Calculated properties

Formula, Functional, Remark, Mean density of states in a window of roughly ±0.4 eV centred on EF [states/eV per atom], Maximum local spin moment [μ_B], Maximum on-site orbital magnetic moment (absolute value) [μ_B], measured
tetrataenite (NiFe), LDA+SOC, not the ground state, 1.436, 2.108, 0.072, "Fe0.5Ni0.5 (alloy, Fm-3m): ordered moment 2.54 μB (single crystal, for Fe, 300 K, disordered, neutron scattering)"